Computed values

Compound	Case	Theory	Remark	Mean Al-C bond length at the interface with the substrate, added-atom bonds only [Å]	Mean Al-O bond length at the interface with the substrate, added-atom bonds only [Å]	Mean Ru-C bond length at the interface with the substrate, added-atom bonds only [Å]	Mean Ru-H bond length at the interface with the substrate, added-atom bonds only [Å]	Mean Ru-O bond length at the interface with the substrate, added-atom bonds only [Å]	Mean Ru-Si bond length at the interface with the substrate, added-atom bonds only [Å]
CsCl-type RuAl with its (110) face coated by a thin layer of melt-quenched SiOCH	layer of 57 atoms per nm², mean of 2 samples, 101 Å² surface cell	r2SCAN	a learned potential made the layer	2.34	1.83	1.94	1.79	2.26	2.38